| Crystal | Symmetry | Case | Theory | Bulk modulus B [GPa] | experimental value |
|---|---|---|---|---|---|
| Cs2PtC2 | P-3m1, No. 164 | - | r²SCAN | 37 | - |
| Re5Os2B4 | R-3m, No. 166 | - | r²SCAN | 363 | - |
| Ca2Pb3O8 | R-3m | - | r2SCAN+rVV10 | 103 | - |
| 2H-LiNbS2 | P6_3/mmc, No. 194 | - | r²SCAN | 86 | - |
| ScZrZn2 | Fm-3m, No. 225 | - | GGA-PBE | 90 | - |
| LuTaW2B8 | P6/mmm | - | r²SCAN | 285 | - |
| ReCoNi2 | Pmmn, No. 59 | without spin polarization | r²SCAN | 295 | - |
| defect chalcopyrite HgGa2Te4 | - | - | r²SCAN | 31 | - |
| Os2Al3 | I4/mmm, No. 139 | - | GGA-PBE | 202 | - |
| VPt3 | Pm-3m | - | r²SCAN | 251 | - |
| Lu3NiCu2Al3 | P-62m, No. 189 | - | r²SCAN | 99 | - |
| K3CeF6 | P2_1/c, No. 14 | - | r2SCAN+U | 31 | - |
| zinc-blende BN | - | - | GGA-PBE | 372 | bulk modulus 400 GPa (cubic) |
| RbYbI3 | Pnma, No. 62 | - | r2SCAN+rVV10 | 17 | - |
| RbAuSe | Cmcm, No. 63 | - | r2SCAN+rVV10 | 19 | - |
| MnO2 | P-31m, No. 162 | - | r2SCAN+U | 239 | MnO2 (pyrolusite, P42/mnm): bulk modulus 260 GPa (isothermal) |